At the rev-vdW-DF2 level, stepped Rh(211) with one top-plane Rh atom replaced by Sc shows a Sc z-coordinate relative to the top atoms of the clean slab (positive towards vacuum) of 0.19 Å, a shift of Sc from its lattice site of 0.27 Å, a closest scandium–rhodium contact distance of 2.63 Å, a Sc Bader charge of 1.41 e and a maximum host-atom displacement Δr_max of 0.07 Å.